## Ba1 Ir1 Rh1 Sn2 (P4/nmm), neutral iridium-on-rhodium antisite, pure-element reservoirs, 30-atom supercell
HSE06 results
remark: doubtful: it includes the strain energy of another functional's geometry
formation energy: 0.62 eV

## MnPt8 (I4/mmm), neutral C interstitial, 27-atom cell, Mn-rich
MS-PBEl results
remark: doubtful: it includes the strain energy of another functional's geometry
formation energy: 2.59 eV

## Sb2 U1 (P4/nmm), neutral uranium interstitial, supercell size: 24 atoms, chemical potential limit: U-rich
BEEF-vdW results
remark: doubtful: it includes the strain energy of another functional's geometry
formation energy: 2.14 eV

## Al1 Ca2 Ge4 Pt3 (P-4m2), neutral vacancy on the platinum sublattice (5-fold site), pure-element reservoirs, 30-atom supercell
MACE-MPA-0 (machine-learned potential) results
formation energy: 1.45 eV

## Al1 Au3 Y4 (Pmm2), neutral gold-on-yttrium antisite (next to 4 Al and 3 Au), pure-element reservoirs, 32-atom supercell
PBEsol results
formation energy: 0.42 eV

## Cd5HgSe4Te2 (Cm), neutral Se vacancy (site 1 of 4), 36-atom cell, from the pure elements
PET-OMAD-S (machine-learned potential) results
formation energy: 2.45 eV

## Fe2 O5 Zr1 (Cmcm), neutral vacancy on the iron sublattice, pure-element reservoirs, 48-atom supercell
r2SCAN+rVV10 results
remark: doubtful: it includes the strain energy of another functional's geometry
formation energy: 5.44 eV

## As3 Ga3 In1 N1 (Pm), neutral vacancy on the arsenic sublattice (next to 2 Ga and 2 In), pure-element reservoirs, 32-atom supercell
PET-MAD-S 1.6 (machine-learned potential) results
formation energy: 1.25 eV

## HfTa2Si2 (P4/mbm), neutral Ta vacancy, 30-atom cell, from the pure elements
HSE06 results
remark: doubtful: it includes the strain energy of another functional's geometry
formation energy: 3.21 eV

## GaBP2 (P-4m2), neutral H interstitial, 32-atom cell, from the pure elements
LDA results
remark: doubtful: it includes the strain energy of another functional's geometry
formation energy: 1.03 eV

## Hf2Zr2O (P4/mmm), neutral Hf vacancy (14-fold site), 40-atom cell, from the pure elements
HSE06 results
remark: doubtful: it includes the strain energy of another functional's geometry
formation energy: 2.92 eV

## Cd3 Hg4 Mg1 Te8 (Pm), neutral vacancy on the cadmium sublattice (site 3 of 3), pure-element reservoirs, 32-atom supercell
PBEsol results
formation energy: 2.18 eV